amorphous InGaZnO4 of low density (4.75 g/cm³), Zn atom (bonded to 4 O; 3.36 Å from the defect) at interstitial H (charge -1; as a hydroxyl; nearest metals Ga at 2.4 Å, Zn at 2.6 Å, In at 2.6 Å, Ga at 3.0 Å and Ga at 3.1 Å) by HSE06 on r2SCAN geometries (remark: such values missed their lab check; a learned potential made the glass; metals trap two of the electrons, and in HSE06 such forms are almost never as stable as charge +1; includes a lasting rearrangement of the glass) => nuclear quadrupole coupling constant C_Q of ⁶⁷Zn 7.2 MHz
SiO<sub>2</sub> (amorphous, 4.1 surface OH per nm²), O atom (in a molecule with no bond to the surface; bonded to H and C; accepting an H bond from O, donating an H bond to O) of intact adsorbed EtOH, coverage = 0.69/nm2 by r2SCAN ΔSCF on r2SCAN+rVV10 geometries (remark: not checked against measurements; one small patch, and a learned potential made the glass; the surface is metastable, as it has a lower form) => core-level O 1s binding-energy shift (relative to O bonded to H and C in gaseous EtOH) -0.20 eV, initial-state part of the O 1s shift (relative to O bonded to H and C in gaseous EtOH) 1.01 eV, final-state (screening) part of the O 1s shift (relative to O bonded to H and C in gaseous EtOH) -1.21 eV